Calculated properties

Compound & Symmetry & Method & Heat of formation [eV atom⁻¹] \\
\hline
WVNb2 & Fm-3m & DFT-r2SCAN & -0.01 \\